At the rMS-RPBEl level, a lithium substitutional on aluminum in NiAs-type aluminum arsenide [P6_3/mmc] (1-in-18 replacement) (remark: doubtful) shows a density of states N(E) averaged over approximately EF ± 0.4 eV of 0.308 states/eV per atom.
At the PET-OMat-S (machine-learned potential) level, a neutral hafnium-on-copper antisite defect in Hf5CuSb3 [P6_3/mcm] (36-atom supercell, elemental reference states) shows a defect formation energy of 2.57 eV.
At the AM05+SOC level, Mo3Rh [Pm-3n] shows a density of states N(E) averaged over approximately EF ± 0.4 eV of 1.182 states/eV per atom.
According to r²SCAN+SOC, Sn substituting for Ga in TaZn2Ga4 [I4/mmm] (1 in 16) has a density of states N(E) averaged over approximately EF ± 0.4 eV of 0.362 states/eV per atom.
According to PET-OMat-S (machine-learned potential), the (110) surface of Rh2NiSn [Fm-3m] (4.3 Å film) has a surface energy σ of 1.37 J/m².
According to r²SCAN, a neutral silver-on-indium antisite defect in Ag4InBi [F-43m] (24-atom supercell, elemental reference states) has a defect formation energy of 0.47 eV.
According to GGA-PBEsol, an antimony substitutional on tellurium (site 2 of 5) in Pb8Sn2Se5Te5 [P1] (1-in-10 replacement) (remark: doubtful) has a substitution energy of 1.17 eV.
At the HSE level, a (100) film of Rb3NiO2 (about 9 Å thick, with Cs for the outermost Rb) shows an electron affinity χ of 1.15 eV.
According to PET-OMat-S (machine-learned potential), TiIr2In [I4/mmm] has a B0 of 206 GPa.
According to HSE, the (110) face of CoPd4Al5 [P4/mmm] (film 6.3 angstroms in thickness) has a theoretical Eg of 0.00 eV.
According to PET-OMAD-S (machine-learned potential), a palladium substitutional on copper in Ba2CuO3 [Immm] (1-in-5 replacement) has a substitution energy of -0.04 eV.
According to HISS, a neutral palladium-on-yttrium antisite defect in YPdGa2 [Cmcm] (supercell of 32 atoms) has a density of states N(E) averaged over approximately EF ± 0.4 eV of 0.342 states/eV per atom.
According to LDA, a tungsten substitutional on vanadium (next to 3 Ge and 7 Si) in V2Mo2Ge3Si5 [Amm2] (1-in-6 replacement) has a density of states N(E) averaged over approximately EF ± 0.4 eV of 0.335 states/eV per atom.
At the HSE06+D3(BJ) level, a chlorine substitutional on sulfur (site 3 of 4) in HfZrS2Se2 [P3m1] (1-in-12 replacement) shows a theoretical ε(lowest unoccupied) − ε(highest occupied) of 0.000 eV.
At the GGA-PBEsol level, La2Pd2Au3 [C2/m] shows a density of states N(E) averaged over approximately EF ± 0.2 eV of 0.443 states/eV per atom, a Voigt–Reuss–Hill shear modulus of 29.06 GPa, a Young's modulus (Voigt–Reuss–Hill average) of 80.18 GPa, a Poisson's ratio (Voigt–Reuss–Hill average) of 0.380, a polycrystalline P-wave velocity of 3.493 km s⁻¹ and a polycrystalline transverse sound velocity of 1.538 km s⁻¹.
According to GGA-PBEsol, Mg2GeO4 [Fddd] has a polycrystalline transverse sound velocity of 3.668 km s⁻¹ and a Debye temperature from elastic wave velocities of 546.1 K. Measurements on Mg2GeO4 (olivine structure, Pnma) find a transverse speed of sound of 4.22 km/s (polycrystal, bulk density 3.97 g/cm3).
At the GGA-PBEsol level, Sc3NbPd12 [P4/mmm] shows a density of states N(E) averaged over approximately EF ± 0.4 eV of 0.455 states/eV per atom.
At the HISS level, the (100) face of FePd3Cu [Cmcm] (film 3.9 angstroms in thickness) shows a theoretical Eg of 0.00 eV.
At the LDA level, a germanium substitutional on phosphorus (site 1 of 2) in NaP2SbS6 [P2_1] (1-in-8 replacement) shows a theoretical largest Eg near the Fermi energy of 1.716 eV and a theoretical ε(lowest unoccupied) − ε(highest occupied) of 0.111 eV.
At the MACE-MPA-0 (machine-learned potential) level, NbCo4Al5 [P4/mmm] shows an enthalpy of formation of -0.55 eV per atom.
According to GGA-PBEsol, a tantalum substitutional on tungsten in WMoNi2 [P4/mmm] (1-in-8 replacement) has a density of states N(E) averaged over approximately EF ± 0.4 eV of 0.933 states/eV per atom.
At the HISS+SOC level, the (010) face of Pb3TeO4I2 [Amm2] (film 8.6 angstroms in thickness) shows an IP of 6.92 eV.
At the r²SCAN+D3(BJ) level, a silicon substitutional on nitrogen in B1 yttrium mononitride (1-in-27 replacement) (remark: doubtful: the moment doesn't fit the electron count, so bands are partly filled on this k-mesh) shows a M_tot per cell of 0.778 μB and a maximum local spin moment of 0.258 μB.
At the r²SCAN+rVV10 level, In substituting for Mn in Sr2MnS2F2 [P-4m2] (1 in 4) shows a substitution energy of 1.97 eV.
According to GGA-PBEsol, the (100) face of Ti2Ag3 [P4/nmm] (film 6.7 angstroms in thickness) has a surface energy σ of 1.84 J/m².
According to r²SCAN+rVV10, a manganese substitutional on sulfur (site 1 of 3) in zirconium trisulfide [P2_1/m] (1-in-24 replacement) (remark: doubtful: the moment doesn't fit the electron count, so bands are partly filled on this k-mesh) has a M_tot per cell of 4.419 μB and a maximum local spin moment of 4.158 μB.
At the HSE level, a tin substitutional on aluminum (site 2 of 5) in La2AgAl7 [P-4m2] (1-in-28 replacement) shows a substitution energy of 0.59 eV.
According to GGA-PBEsol, Al3InGa2Te6 [Cm] has an enthalpy of formation of -0.26 eV per atom.
According to GGA-PBEsol, a neutral sulfur vacancy (site 2 of 3) in SrCuTaS4 [P2_1/m] (supercell of 28 atoms) has a largest atomic shift in the host crystal of 0.357 Å.
According to GGA-PBEsol, a neutral Fe vacancy in TaRuFeAl [F-43m] (32-atom cell, from the pure elements) (remark: doubtful) has a defect formation energy of 2.27 eV.
At the HSE level, a phosphorus substitutional on sulfur in La6SbTe3S2 [C2/m] (1-in-6 replacement) shows a density of states N(E) averaged over approximately EF ± 0.4 eV of 0.396 states/eV per atom.
According to GGA-PBEsol, a rhodium substitutional on titanium in C54 titanium disilicide (Rh doping level: 12.5%) has a density of states N(E) averaged over approximately EF ± 0.4 eV of 0.392 states/eV per atom.